CoSi2–Si junction (A orientation, doping density 2 × 10²⁰ cm⁻³, B fraction 1/3 in plane 1); VASP (PBE); depth at which the Fermi level lies in the slab's own bands 0.00 eV; log₁₀(n-type contact resistivity ρc) -8.95 Ω cm²; log₁₀(p-type contact resistivity ρc) -8.60 Ω cm²